When the point defect Rh_i in Si (charge-state-specific ground-state geometry) is calculated with r2SCAN, the P_min (q = 0), lowest principal value of the elastic dipole tensor P_ij (P > 0 for expansion) is 0.4 eV, the P_2 (q = 0), elastic dipole tensor eigenvalue with P_1 ≤ P_2 ≤ P_3 (positive for expansion) is 1.8 eV and the elastic dipole tensor, max. principal value (q = 0, > 0 for expansion) is 4.2 eV.
When the point defect As_Zn in ZnO (charge-state-specific ground-state geometry) is calculated with r2SCAN (remark: not checked against measurements), the lowest of the three principal elastic dipole components, charge +3, Fermi level pinned to the VBM (positive = lattice dilation) is 12.7 eV, the intermediate principal value of the force dipole tensor (elastic dipole, positive for dilation of the crystal) in the +3 charge state, E_F at the valence band top is 15.9 eV and the P_1 in the +3 charge state for E_F = E_v (elastic dipole principal values ordered P_1 ≥ P_2 ≥ P_3, positive for dilatation of the crystal) is 15.9 eV.
We ran r2SCAN on the point defect Cd_Ti in hexagonal close-packed Ti (remark: the same calculation in PBEsol missed its lab check) and found that its P_min, lowest principal value of the elastic dipole tensor P_ij (P > 0 for expansion) is 0.9 eV, its P_2, elastic dipole tensor eigenvalue with P_1 ≤ P_2 ≤ P_3 (positive for expansion) is 0.9 eV and its largest principal value of the elastic dipole tensor (positive for lattice expansion) is 3.6 eV.
When the point defect Zr_i in ferroelectric orthorhombic HfO2 (in the lowest-energy configuration along its migration path) is calculated with PBEsol (remark: depends on the cell's size; a rival form or path lies close; not checked against measurements), the lowest of the three principal elastic dipole components, charge +4, Fermi level pinned to the VBM (positive = lattice dilation) is 26.5 eV, the intermediate principal value of the force dipole tensor (elastic dipole, positive for dilation of the crystal) in the +4 charge state, E_F at the valence band top is 31.4 eV and the P_1 in the +4 charge state for E_F = E_v (elastic dipole principal values ordered P_1 ≥ P_2 ≥ P_3, positive for dilatation of the crystal) is 41.8 eV.
We ran RPBE on the point defect In_Ti in C54-TiSi2 (remark: not checked against measurements) and found that its P_min, lowest principal value of the elastic dipole tensor P_ij (P > 0 for expansion) is 5.8 eV, its P_2, elastic dipole tensor eigenvalue with P_1 ≤ P_2 ≤ P_3 (positive for expansion) is 10.2 eV and its largest principal value of the elastic dipole tensor (positive for lattice expansion) is 13.1 eV.
We ran HSE06 on the point defect V_Zr in monoclinic ZrO2 (charge-state-specific ground-state geometry) (remark: not checked against measurements) and found that its lowest of the three principal elastic dipole components, charge -4, Fermi level pinned to the VBM (positive = lattice dilation) is -1.0 eV, its intermediate principal value of the force dipole tensor (elastic dipole, positive for dilation of the crystal) in the -4 charge state, E_F at the valence band top is 10.0 eV and its P_1 in the -4 charge state for E_F = E_v (elastic dipole principal values ordered P_1 ≥ P_2 ≥ P_3, positive for dilatation of the crystal) is 21.6 eV.
When the (V_N + P_N) complex in AlN (in the lowest-energy configuration along its migration path) is calculated with r2SCAN (remark: a rival form or path lies close; not checked against measurements), the lowest of the three principal elastic dipole components, charge +1, Fermi level pinned to the VBM (positive = lattice dilation) is 15.7 eV, the intermediate principal value of the force dipole tensor (elastic dipole, positive for dilation of the crystal) in the +1 charge state, E_F at the valence band top is 16.2 eV and the P_1 in the +1 charge state for E_F = E_v (elastic dipole principal values ordered P_1 ≥ P_2 ≥ P_3, positive for dilatation of the crystal) is 22.4 eV.
When N on O's site next to N on O's site in rutile SnO2 (space group P42/mnm) (in its lowest form at each charge) is calculated with HSE06 (remark: the supercell may bias an open shell's anisotropy; not checked against measurements), the lowest of the three principal elastic dipole components, charge -1, Fermi level pinned to the VBM (positive = lattice dilation) is 6.8 eV, the intermediate principal value of the force dipole tensor (elastic dipole, positive for dilation of the crystal) in the -1 charge state, E_F at the valence band top is 8.4 eV and the P_1 in the -1 charge state for E_F = E_v (elastic dipole principal values ordered P_1 ≥ P_2 ≥ P_3, positive for dilatation of the crystal) is 9.1 eV.
When the point defect C_Si in epsilon-CoSi is calculated with PBEsol (remark: not checked against measurements), the P_min, lowest principal value of the elastic dipole tensor P_ij (P > 0 for expansion) is -11.9 eV, the P_2, elastic dipole tensor eigenvalue with P_1 ≤ P_2 ≤ P_3 (positive for expansion) is -2.0 eV and the largest principal value of the elastic dipole tensor (positive for lattice expansion) is -2.0 eV.
When the (H_i + O_N) complex in c-BN (charge-state-specific ground-state geometry) is calculated with r2SCAN (remark: the pair may not be bound; not checked against measurements), the lowest of the three principal elastic dipole components, charge +2, Fermi level pinned to the VBM (positive = lattice dilation) is 5.3 eV, the intermediate principal value of the force dipole tensor (elastic dipole, positive for dilation of the crystal) in the +2 charge state, E_F at the valence band top is 7.8 eV and the P_1 in the +2 charge state for E_F = E_v (elastic dipole principal values ordered P_1 ≥ P_2 ≥ P_3, positive for dilatation of the crystal) is 25.7 eV.
When the point defect Ni_Ga in GaN (charge-state-specific ground-state geometry) is calculated with r2SCAN (remark: not checked against measurements), the P_min (q = 0), lowest principal value of the elastic dipole tensor P_ij (P > 0 for expansion) is -0.9 eV, the P_2 (q = 0), elastic dipole tensor eigenvalue with P_1 ≤ P_2 ≤ P_3 (positive for expansion) is -0.9 eV and the elastic dipole tensor, max. principal value (q = 0, > 0 for expansion) is -0.7 eV.
When the (V_Rh + Mg_Rh) complex in Rh (in the lowest-energy configuration along its migration path) is calculated with PBEsol (remark: this method missed its lab check), the P_min, lowest principal value of the elastic dipole tensor P_ij (P > 0 for expansion) is -6.3 eV, the P_2, elastic dipole tensor eigenvalue with P_1 ≤ P_2 ≤ P_3 (positive for expansion) is -4.7 eV and the largest principal value of the elastic dipole tensor (positive for lattice expansion) is -2.8 eV.